DFT results

When AlH$_3$I on aluminum-terminated D0₂₃-structured ZrAl$_3$(110) is calculated with rev-vdW-DF2 (remark: this method missed its lab check), the formation energy (against Al(s), HI(g) and H2(g)) is -2.44 eV.

When a Si dangling bond bonded to two Si atoms and one Ge atom near the SiO$_2$/strained Si$_{0.75}$Ge$_{0.25}$(110) interface, Si$_{0.75}$Ge$_{0.25}$ at the in-plane lattice constant of Si (0.8 Å into the Si0.75Ge0.25 from interface 2, total charge +1, reaction: Si-H + H in a bond of the channel → bare Si + H2) is calculated with hybrid DFT (HSE06) (remark: one path at one site in one model; an end point may not be fully relaxed; more than one step, with one saddle converged; this method missed its lab check), the energy of the transition state relative to the neutral dangling bond alone, H2 in the gas and a hole at the valence edge of Si0.75Ge0.25 is 0.75 eV.